Computed values

Task: estimate the r²SCAN result for AlBaO4Rh (space group P21/m).
Answer: ΔE_f -2.40 eV/atom

Task: estimate the r²SCAN+rVV10 result for Ag2MnSe3S (space group P21/c).
Answer: volume 20.8 Å³ per atom

Task: estimate the r²SCAN+rVV10 result for BBi (boron bismuthide) (space group P-1).
Answer: ΔE_f 0.05 eV/atom

Q: What does r²SCAN give for AuGaSiO5 (space group Pnma)?
A: The computed minimum direct band gap is 1.86 eV.

Q: What does r²SCAN+rVV10 give for ScIrS3 (space group P-1)?
A: The computed minimum direct band gap is 0.84 eV.

Q: What does r²SCAN give for FeMnSe2 (space group I-42d)?
A: The bulk modulus B is 55 GPa.

Q: What does r²SCAN give for ilmenite-type MnNiO3?
A: The volume is 9.3 Å³ per atom.

Q: What does r²SCAN+U give for Ba2F11Mn2 (space group P32)?
A: The calculated density is 4.47 g/cm3 and the energy relative to the most stable decomposition products is 67 meV atom⁻¹.

Q: What does r²SCAN+rVV10 give for Sb2V3 (space group C2/m)?
A: The net spin moment is 0.32 μ_B/atom.

Q: What does r²SCAN+rVV10 give for the (100) surface of CoTe2 (space group Pbca)?
A: The E_surf is 0.63 J/m2.

Q: What does r²SCAN give for Nb2O3V (space group P4mm)?
A: The shear modulus G is 140 GPa and the Young's modulus E is 350 GPa.

Q: What does r²SCAN+U give for MgMn3O4 (space group P63mc)?
A: The ΔE_f is -2.20 eV/atom.

Task: estimate the r²SCAN+rVV10 result for MgZrTe3 (space group Pc).
Answer: net spin moment 0.00 μ_B/atom

Task: estimate the r²SCAN+U+rVV10 result for NiW2O7 (space group P-1).
Answer: calculated density 8.01 g/cm3 and energy relative to the most stable decomposition products 25 meV atom⁻¹

Task: estimate the r²SCAN result for the CrN9Ta17(010) surface (space group P1).
Answer: E_surf 3.10 J/m2

Q: What does r²SCAN give for PtGaSi2 (space group P-3m1)?
A: The volume is 17.7 Å³ per atom.

Q: What does HSE06+D3 give for Al2TiS4 (space group Pnma)?
A: The ΔE_f is -1.34 eV/atom.

Task: estimate the r²SCAN+U+rVV10 result for CoO4Sn (space group P21/c).
Answer: calculated density 6.53 g/cm3 and energy relative to the most stable decomposition products 151 meV atom⁻¹

Task: estimate the r²SCAN+rVV10 result for the RbSb(103) surface (space group P212121) (remark: may be polar).
Answer: E_surf 0.34 J/m2

Q: What does r²SCAN+rVV10 give for Ge2MgSe5 (space group I-42d)?
A: The net spin moment is 0.00 μ_B/atom.

Task: estimate the r²SCAN result for Ge3N4 (germanium nitride) (space group Cm).
Answer: calculated density 5.26 g/cm3, energy relative to the most stable decomposition products 468 meV atom⁻¹ and E_coh 4.10 eV/atom
In experiments on Ge3N4 (rhombohedral, R-3), the density is 5.25 g/cm³ (pycnometry).

Q: What does r²SCAN give for PaVN3 (space group Pnma)?
A: The ΔE_f is -1.52 eV/atom.

Task: estimate the r²SCAN+U result for BiO7W2 (space group P2/c) (remark: the magnetic order is undecided).
Answer: max. atomic moment 0.28 Bohr magnetons, μ_0M_s 0.09 T, magnitude of the spin polarization at the Fermi level 100 % and energy by which FM order is favored over the best competing order 2 meV per magnetic atom

Task: estimate the r²SCAN result for BiO4Ru (space group P2/c).
Answer: volume 12.8 Å³ per atom

Q: What does r²SCAN+rVV10 give for Sn2WO4 (space group P21/c)?
A: The ΔE_f is -1.61 eV/atom.

Task: estimate the r²SCAN+U result for CdFe2Mo2O10 (space group P21/c).
Answer: bulk modulus B 89 GPa

Q: What does r²SCAN give for Fe2GaGeIr2Ti2 (space group P-4m2)?
A: The ΔE_f is -0.56 eV/atom.

Task: estimate the r²SCAN result for CsKCoH3 (space group P-3).
Answer: ΔE_f -0.14 eV/atom

Q: What does r²SCAN+rVV10 give for AuBr3Cs (space group C2/m)?
A: The calculated density is 5.53 g/cm3, the energy relative to the most stable decomposition products is 56 meV atom⁻¹ and the E_coh is 2.78 eV/atom.

Task: estimate the r²SCAN result for the Hf2HgSiTa2(010) surface (space group F222).
Answer: E_surf 2.33 J/m2

Task: estimate the r²SCAN result for Ge3MoN3 (space group P-62m).
Answer: net spin moment 0.00 μ_B/atom

Q: What does r²SCAN give for Sr2LaSi (space group P21/c)?
A: The volume is 40.8 Å³ per atom.